Simulation summary

DFT-r2SCAN run on wurtzite Al0.75Sc0.25N with Lu on 2.08% of the cation sites, stress-free, one quasi-random Al35Sc12LuN48 cell (remark: the same calculation in r2SCAN+rVV10 missed its lab check) finished: piezoelectric coupling coefficient kt^2 = 15.0 %
r2SCAN + transition-state theory with r2SCAN vibrations run on silicon vacancy defect on the (021) surface (Si termination) of C49-structured TiSi₂, bulk-truncated surface (remark: this method missed its lab check on pure metals' adatoms; another, rearranged cut of this plane is lower; this ideal face wouldn't be stable in equilibrium) finished: log₁₀(D⊥ / cm² s⁻¹) of the defect at 300 °C, perpendicular to [100] = -14.3, log10 [δ_sD_s (cm³/s)] across [100], 100 °C, stoichiometric compound = -34.4, log10 [δ_sD_s (cm³/s)] across [100], 300 °C, stoichiometric compound = -25.9, log10 [δ_sD_s (cm³/s)] across [100], 400 °C, stoichiometric compound = -23.6
ωB97M-V//PBE0-D3(BJ) run on gas-phase reaction CH3F → CH2F + H (remark: not checked against measurements) finished: ΔrH(298 K) = 420.3 kJ mol⁻¹
DFT-HSE06 run on 2H-WSe₂ (No. 194), palladium substitutional on tungsten (remark: less sure for a partly filled d or f shell) finished: (1+/0) CTL above the VBM = 0.20 eV, (1+/0) CTL below the CBM = 1.31 eV, (0/1-) CTL above the VBM = 0.74 eV, (0/1-) CTL below the CBM = 0.77 eV
DFT-PBEsol run on wurtzite AlN (P63mc), Si migration by the interstitial mechanism, path: the lowest for long-range travel within one plane, charge 0 (remark: a rival form or path lies close; not checked against measurements) finished: lowest eigenvalue of the saddle-point elastic dipole tensor relative to the orientation-averaged ground state (positive for lattice expansion) = -11.4 eV, intermediate principal value of the saddle-point elastic dipole tensor relative to the orientation-averaged ground state (positive = expansive) = 0.8 eV, largest principal value of the saddle-point elastic dipole tensor relative to the orientationally averaged ground-state dipole tensor (positive for lattice expansion) = 2.9 eV
transition-state theory on r2SCAN-D4//PBE0-D3(BJ) run on the gas-phase reaction B(OMe)3 + NH3 → B(NH2)(OMe)2 + MeOH (remark: not checked against measurements; the barrier from the reactants' complex may be much higher) finished: log10 of the reaction frequency per molecule (s⁻¹) in 100 Pa of co-reactant at 200 °C = -8.3, log10 of the reaction frequency per molecule (s⁻¹) in 100 Pa of co-reactant at 300 °C = -6.4, log10 of the reaction frequency per molecule (s⁻¹) in 100 Pa of co-reactant at 400 °C = -5.0
PBEsol + Boltzmann transport with a constant mean free path run on intermetallic Zr₂Ni₂Sn (No. 127), structure optimized with r2SCAN (remark: the same calculation in r2SCAN missed its lab check; the mean Hall coefficient's sign depends on the scattering that is assumed; so anisotropic that a polycrystal's value can lie far from the mean) finished: ordinary Hall coefficient R0 at 295 K in a weak field parallel to a (negative for electron-like carriers) = 0.657 ×10⁻¹⁰ m³/C, ordinary Hall coefficient R0 in the low-field limit (T = 295 K, H ∥ c, negative for electrons) = 3.44 ×10⁻¹⁰ m³/C, directionally averaged low-field Hall coefficient R0 at T = 295 K = 1.58 ×10⁻¹⁰ m³/C
PBEsol on r2SCAN+rVV10 geometries run on perovskite SrHfO3 with 1 Y for Hf and 1 F for O in 8 formula units, lowest arrangement found, stress-free, space group P1, pseudocubic axes a ≤ b ≤ c (remark: not checked against measurements) finished: site-averaged aa component of the Y Born effective charge tensor = 3.64 e, avg. Y Born effective charge (BEC, bb component) = 4.40 e, mean Born effective charge Z*cc of Y = 4.48 e, site-averaged aa component of the O Born effective charge tensor = -2.60 e, avg. O Born effective charge (BEC, bb component) = -2.72 e, mean Born effective charge Z*cc of O = -2.72 e
PBE0-D3(BJ)//ωB97X-D3(BJ) run on gas-phase dissociative electron attachment e⁻ + ZnMe(OPh) → Zn(OPh)⁻ + CH3 (remark: not checked against measurements) finished: thermodynamic threshold (T = 0 K) = 0.92 eV
PBEsol on rescaled r2SCAN geometries run on C (No. 227), cleavage on the (110) plane, cleaved between atomic layers spaced 1.26 Å apart (remark: not checked against measurements; may be of another magnetic state) finished: ideal work of separation to form two surfaces relaxed with (1×1) periodicity = 11.18 J/m^2, sum of the unrelaxed surface energies of the two cleavage faces (γ1 + γ2) = 14.27 J/m^2, ideal cleavage strength (rigid separation, estimated at the opening where the r2SCAN stress peaks) = 129.3 GPa
ωB97M-V//ωB97X-D3(BJ) run on gaseous CdMe, name: methylcadmium finished: cation relaxation energy (E_relaxed − E_neutral geometry) = -0.07 eV, energy of the relaxed anion relative to the anion at the neutral geometry = -0.05 eV
HSE06 on r2SCAN geometries run on low-density amorphous InGaZnO₄ (5.53 g/cm³), O atom (bonded to 1 In, 1 Ga and 1 Zn; 3.23 Å from the defect) at an O vacancy holding one H (charge -1; as H on metal; the missing O was bonded to 3 In and 1 Ga; nearest metals Ga at 2.0 Å, In at 2.2 Å, In at 2.3 Å, In at 2.7 Å and In at 3.0 Å) (remark: such values missed their lab check; a learned potential made the glass; metals trap two of the electrons, and in HSE06 such forms are almost never as stable as charge +1) finished: C_Q(¹⁷O) = 4.29 MHz
rev-vdW-DF2 with HSE06 band edges run on 2H-MoS₂ (No. 194), tungsten substitutional on molybdenum, Δμi = 0 for all elements, relative to the elemental phases (remark: not checked against measurements) finished: ΔHf (EF = E_VBM + Eg/2) = 0.18 eV, most stable charge state with the Fermi level at midgap = 0.00 e
HISS run on bixbyite In₂O₃, indium vacancy, In sublattice position coordinated by 6 O atoms, mean separation 2.19 Å, total spin magnetization 3 μB (charge state +2), 2 μB (charge state +1) (remark: the same atoms are lower as another defect; the spin is unsure; such barriers missed their lab check, and real ones can be far lower) finished: Marcus electron-capture barrier, q = +2 = 0.30 eV
DFT-HSE06 run on rutile MgF2 (P42/mnm), In on Mg's site (remark: a charge may not be stable; this method missed its lab check on levels) finished: no-phonon line energy for hole trapping by the defect in charge state 0 = 6.80 eV, dFC (hole capture, initial charge state 0) = 2.14 eV, mean phonon energy of the q → q + 1 hole-capture transition with q = 0 = 57 meV, lower-bound Huang-Rhys factor for capture of a hole by the defect with charge 0 = 37.4, classical activation energy for non-radiative capture of a hole by the defect with charge 0 = 2.53 eV, Eem (radiative h⁺ capture, initial charge 0) = 4.66 eV
r2SCAN+rVV10 run on pristine W(110), reaction [C2H5S]* + HfCl4 → Cl* + [C2H5S]HfCl3* at a full inhibitor layer of ethanethiol (bound by EtSH → C2H5S* + ½ H2; 6.1 per nm²), less one molecule per cell,, in-plane cell area 1.48 nm² (remark: not checked against measurements) finished: energy change of reaction from isolated reactants to adsorbed products = -1.53 eV
DFT-r2SCAN run on a Si dangling bond (backed by three O) near the interface of SiO2 on the polar faces of 4H-SiC, 4.6 Å into the amorphous SiO2 from interface 1, the Si face, (0001), of 4H-SiC against SiO2, total charge 0, reaction: Si-Cl + H2O → Si-OH + HCl (remark: one path at one site in one model; an end point may not be fully relaxed; a higher saddle may be missing; not checked against measurements) finished: forward activation energy = 1.32 eV
PBEsol ΔSCF on HSE06 geometries run on amorphous Al₂O₃ on the (112̄0) surface of ZnO, O atom (bonded to 4 Al at 1.78 to 2.13 Å; 3.1 Å into the amorphous Al2O3 from the interface) in a stack (remark: atoms' shifts narrowly missed their lab check; one small model of the interface; includes this model's interface dipole) finished: O 1s chemical shift from the average binding energy in the bulk-like region of the ZnO = -0.02 eV, initial-state (IS) term of the O 1s core-level shift (CLS) with the mean line inside the ZnO set to zero = -1.18 eV, final-state part of the O 1s CLS (vs. ZnO interior mean) = 1.16 eV
optB88-vdW//rev-vdW-DF2 run on *SiF₃N(CH₃)₂ → *N(CH₃)₂ + *SiF₃ on the Si-terminated (111) facet of CoSi₂ (remark: the same calculation in rev-vdW-DF2 missed its lab check; only an estimate, as no saddle converged) finished: activation energy (Ea) relative to the adsorbed reactant state = 1.06 eV, apparent activation barrier, referenced to the gas-phase reactant = 0.44 eV
rev-vdW-DF2 on r2SCAN+rVV10 geometries run on a-Al₂O₃, reaction Al-O + CH3OH → Al-OCH3 + H-O of one molecule with one Al-O bond, for one 1.91 Å bond chosen as representative, with 5 O around the Al under attack and 4 Al around the leaving O, at 91°, 92° and 156° to the bond (remark: the same calculation in r2SCAN+rVV10 missed its lab check on reaction energies; a learned potential made the glass; other bonds change too; the search is unsure in glasses with a metal; the attacked bond doesn't fully break; includes a lasting rearrangement of the glass) finished: E(product) − E(empty glass) − E(free molecule) = 3.66 eV
HSE06 + Boltzmann transport with a constant mean free path run on La₃Nb₂N₆ (lanthanum niobium nitride) (No. 139), structure optimized with r2SCAN (remark: the same calculation in r2SCAN missed its lab check; so anisotropic that a polycrystal's value can lie far from the mean; numerically unsure, as it hardly conducts in one direction) finished: ordinary Hall coefficient R0 at 295 K in a weak field parallel to a (negative for electron-like carriers) = -6.15 ×10⁻¹⁰ m³/C, ordinary Hall coefficient R0 in the low-field limit (T = 295 K, H ∥ c, negative for electrons) = -11.5 ×10⁻¹⁰ m³/C, directionally averaged low-field Hall coefficient R0 at T = 295 K = -7.92 ×10⁻¹⁰ m³/C
scalar-relativistic LDA run on isolated system of one neutral helium atom and one neutral chlorine atom, lowest-energy state found, classical scattering from the repulsive branch, as a function of c.m. collision energy (remark: not checked against measurements) finished: elastic momentum-transfer cross section Qm at 100 eV = 1.11 Å², elastic momentum-transfer cross section Qm at 300 eV = 0.533 Å², elastic momentum-transfer cross section Qm at 1000 eV = 0.177 Å², elastic momentum-transfer cross section Qm at 3000 eV = 0.0513 Å²
DFT-r2SCAN run on CuAu-I ordered InGaAs2 (P-4m2), Be migration by the interstitial mechanism, an ordered alloy, path: the lowest for long-range travel within one plane, charge +2 (remark: not checked against measurements) finished: migration barrier Em = 0.96 eV
DFT-HSE06 run on α-quartz SiO2 (P3221), Se on O's site, charge -1, spin 1/2, about C1 symmetry, nucleus: Si with 3 O at 1.67 to 1.69 Å and 1 Se at 2.43 Å, with the most spin (remark: this charge is never the stable one) finished: Voronoi atomic spin population ρ = 0.470 electrons, net s-electron spin within the atom's projector augmented-wave sphere = 0.111 electrons, integrated p spin density inside the atomic PAW sphere = 0.102 electrons, d-orbital spin population in the atom's PAW sphere = 0.018 electrons
HSE06 (partly with r2SCAN force constants) + T-matrix and Boltzmann transport run on cubic InAs (No. 216), phosphorus substitutional on indium, N_defect = 1e20 cm^-3, charge state +2, free-carrier scattering omitted (remark: the same calculation in r2SCAN missed its lab check on dopants that give free carriers) finished: LTC at 300 K with the defect modelled solely by its mass difference ΔM = 22.2 W m⁻¹ K⁻¹
ωB97X-D3(BJ) run on transition state for the gas-phase ligand-exchange reaction IrF₆ + Al(CH₃)₂Cl → IrClF₅ + Al(CH₃)₂F, quartet path finished: length of the Ir-F bond being cleaved = 2.68 Å, Ir-F Mayer bond order (breaking bond) = 0.10, length of the Al-Cl bond being cleaved = 2.11 Å, Al-Cl Mayer bond order (breaking bond) = 1.08, incipient Ir–Cl bond distance = 3.11 Å, MBO(Ir···Cl) for the bond being formed = 0.19
DFT-HSE06 run on near-interface Ga dangling bond with three N back-bonds at SiO₂ on both polar faces of Al₀.₂₅Ga₀.₇₅N, cation-polar (0001) Al₀.₂₅Ga₀.₇₅N/SiO₂ interface #1, site 0.5 Å into Al₀.₂₅Ga₀.₇₅N (remark: one site in one model; this method missed its lab check) finished: A_iso(69Ga) of the atom with the highest spin population, q = 0 = 3709.7 MHz
r2SCAN+rVV10 run on SiMe3(NHSiMe3) adsorbed on TiN(111), with a full layer of O in the places of the next N, coverage 0.68 per nm², intact (remark: not checked against measurements; an idealized termination; a bond of the surface opens) finished: electronic adsorption energy ΔE_ads, exothermic negative = -1.13 eV
binary-encounter-Bethe (BEB) theory on Hartree-Fock orbitals with an ωB97M-V threshold run on gaseous AlMe2(NiPr2), name: (diisopropylamido)dimethylaluminium (remark: not checked against measurements) finished: total cross section for ionization by electron impact at 50 eV = 25.5 Å², total cross section for ionization by electron impact at 70 eV = 27.0 Å², total cross section for ionization by electron impact at 100 eV = 26.2 Å², total cross section for ionization by electron impact at 200 eV = 20.6 Å², total cross section for ionization by electron impact at 500 eV = 12.0 Å², total cross section for ionization by electron impact at 1000 eV = 7.22 Å²
ωB97M-V//PBE0-D3(BJ) run on gas-phase reaction AlCl2(OiPr) → AlHCl2 + Me2CO (remark: not checked against measurements) finished: ΔH_rxn at 298 K = 175.8 kJ mol⁻¹, G(products) − G(reactants) at 298 K and 1 bar = 123 kJ mol⁻¹, G(products) − G(reactants) at 500 K and 1 bar = 85 kJ mol⁻¹, G(products) − G(reactants) at 700 K and 1 bar = 48 kJ mol⁻¹
rev-vdW-DF2 run on reaction 7 CoSi2(s) + Co(CO)4(g) → 8 CoSi(s) + 2 SiO2(s) + 4 SiC(s) (remark: this method missed its lab check, putting depositions too far uphill) finished: reaction energy from total electronic energies = -14.39 eV, Gibbs free energy of reaction at 200 °C and 1 bar partial pressure of each gas = -12.35 eV, Gibbs free energy of reaction at 300 °C and 1 bar partial pressure of each gas = -11.95 eV, Gibbs free energy of reaction at 400 °C and 1 bar partial pressure of each gas = -11.54 eV
r2SCAN+rVV10 run on a-Ta₂O₅, reaction Ta-O + H2O → Ta-OH + H-O of one molecule with one Ta-O bond, product, from one representative scissile bond (2.07 Å) with the attacked Ta centre bound to 6 O and the leaving-group O bound to 3 Ta at 106° and 106° to the scissile bond (remark: a learned potential made the glass; other bonds change too; the attacked bond doesn't fully break) finished: net atomic charge on the attacked Ta (Bader) = 2.94 e, Bader charge q(O) of the leaving atom = -1.29 e, q_Bader(O of the molecule) = -1.33 e, transferred-H Bader charge = 0.64 e